We ran HSE06 on r²SCAN+rVV10 geometries on polar orthorhombic Hf<sub>0.5</sub>Zr<sub>0.5</sub>O<sub>2</sub> (space group 29) with cation-site Be at 3.12% and compensating O vacancies on 1.56% of the O sublattice (film constrained in plane to the (111) net of the polar phase, biaxially strained by +2%, own lowest-energy orientation, alloy modeled by one Zr<sub>16</sub>Hf<sub>15</sub>BeO<sub>63</sub> SQS) (remark: not checked against measurements) and found that its HOMO energy relative to the polar Pca2_1 film, anion-aligned is 0.00 eV and its conduction band minimum relative to that of the polar Pca21 film (aligned at the anions) is 0.00 eV.

We ran HSE06 on r²SCAN+rVV10 geometries on Be-doped, O-deficient tetragonal HfO<sub>2</sub> (P42/nmc) with Be on 3.12% of cation sites and compensating vacancies on 1.56% of O sites (film constrained in plane to the (001) net of the polar phase, biaxially strained by -2%, own lowest-energy orientation, alloy modeled by one Hf<sub>31</sub>BeO<sub>63</sub> SQS) (remark: not checked against measurements; the tetragonal cell is distorted, and is tetragonal only on average) and found that its HOMO energy relative to the polar Pca2_1 film, anion-aligned is 0.06 eV and its conduction band minimum relative to that of the polar Pca21 film (aligned at the anions) is 0.57 eV.

We ran HSE06 on r²SCAN+rVV10 geometries on ZrO<sub>2</sub> in the antipolar Pbca structure with a cation-site Ce doping level of 6.25% (film constrained in plane to the (001) net of the polar phase, biaxially strained by +3%, own lowest-energy orientation, alloy modeled by one Zr<sub>30</sub>Ce<sub>2</sub>O<sub>64</sub> SQS) (remark: not checked against measurements) and found that its HOMO energy relative to the polar Pca2_1 film, anion-aligned is -0.08 eV and its conduction band minimum relative to that of the polar Pca21 film (aligned at the anions) is 0.07 eV.

We ran HSE06 on r²SCAN+rVV10 geometries on polar orthorhombic (Pca21) Hf0.5Zr0.5O2 with uncompensated vacancies on 1.56% of the O sites (clamped to the polar phase's (001) plane at +2% biaxial strain, in its own lowest orientation, one quasi-random Hf16Zr16O63 cell) (remark: not checked against measurements) and found that its HOMO energy relative to the polar Pca2_1 film, anion-aligned is -0.02 eV and its conduction band minimum relative to that of the polar Pca21 film (aligned at the anions) is -0.02 eV.